{"compound": "Ta(CH3O)3 adsorbate on an ε-TaN(10-11) slab with N termination", "method": "rev-vdW-DF2", "shortest bond from adsorbate Ta to surface N [Å]": 2.08, "shortest bond from adsorbate Ta to surface Ta [Å]": 2.72, "shortest bond from adsorbate O to surface Ta [Å]": 2.15, "longest Ta-O bond length within the adsorbate [Å]": 2.09, "longest C-O bond length within the adsorbate [Å]": 1.45}